Calculated properties

With optB88-vdW, we obtain for MgCrO₄ (magnesium chromate) (space group Cmcm) (-1% uniaxial strain along [001]) a calculated band gap of 2.39 eV.